Simulation summary

crystal & symmetry & system & theory & remark & result \\
\hline
aqueous HF/H3O⁺ etching of the Si-N bond of SiF2-NH within the SiF2NH(SiH2NH) ring (cluster representing silicon nitride) & - & microsolvated by 3 additional H2O, c(preassociated etchant) = 1 mol/L, associative path & DLPNO-CCSD(T)/CBS//B3LYP-D4 plus ωB97M-V/SMD solvation & this method missed its lab check; in ωB97M-V/SMD it lies below a neighboring minimum, so is no barrier from that side & Gibbs free energy difference ΔG at 25 °C of transition state 1 (Si-F formation accompanied by H transfer) with respect to the sum of the isolated reactants 27.2 kJ/mol \\
WC & P-6m2 & WC structure, under uniaxial tensile stress along [2-1-13] & DFT (PBEsol) & the same calculation in r2SCAN missed its lab check; in r2SCAN an instability sets in before the peak & ideal strength in tension (first peak of the true stress vs. strain curve) 61.6 GPa \\
Ru(10-10) slab, initially bare, with S surface coverage of 6.5 atoms per square nanometre & - & reaction S(g) → S(surface), 0.92 nm² supercell & RPBE//r2SCAN+rVV10 & r2SCAN+rVV10 missed its lab check; r2SCAN+rVV10's magnetism here may be an artefact & coverage-averaged reaction energy, 0 → this coverage -5.14 eV \\
amorphous gallium zinc oxide with an atomic Ga:Zn ratio of 1:1 & - & O atom (neighbours Ga at 1.80 Å (which has 4 O), Zn at 1.88 Å (4 O), Zn at 2.03 Å (4 O)), melt-quench model no. 2, without defects, 1 eV smearing, energy calibration from the experimental ZnO peak position & r2SCAN with half a core hole & such values missed their lab check; a learned potential made the glass & O K-edge absorption onset at a cross section of 0.25 Mb 532.01 eV; O K-edge XAS intensity-weighted average energy (IWAE, 528–548 eV) 539.01 eV; X-ray absorption peak energy Ep (O K edge, 1st of 3 peaks) 537.3 eV; energy of the 2nd of 3 peaks in the O K-edge XANES 541.1 eV; E_peak (O K-edge absorption, peak 3 of 3) 544.6 eV \\